Computed values

- NaLi$_{2}$LaP$_{2}$ [P$\bar{3}$m1]: HSE (remark: doubtful: it includes the strain energy of another functional's geometry) heat of formation -1.05 eV atom⁻¹
- Mg$_{4}$PdPt$_{2}$ [R$\bar{3}$m]: HSE heat of formation -0.84 eV atom⁻¹
- VFeGaC [P$\bar{3}$m1]: HSE (remark: doubtful: it includes the strain energy of another functional's geometry) heat of formation -0.15 eV atom⁻¹
- CoPt$_{3}$Ni$_{3}$ [Imm2]: r2SCAN-L (remark: doubtful: it includes the strain energy of another functional's geometry) heat of formation -0.03 eV atom⁻¹
- Na$_{2}$SiAsP [Ima2]: GGA-PBEsol heat of formation -0.37 eV atom⁻¹
- CoCu3 [Pmmn]: SevenNet-l3i5 (machine-learned potential) (remark: not the ground state) heat of formation 0.10 eV atom⁻¹
- Co$_{3}$PtNi$_{4}$ [P4/mmm]: OFR2 (remark: doubtful: it includes the strain energy of another functional's geometry) heat of formation 0.02 eV atom⁻¹
- SbBN$_{2}$ [P2$_{1}$/m]: r2SCAN+rVV10 (remark: doubtful: it includes the strain energy of another functional's geometry) heat of formation 0.37 eV atom⁻¹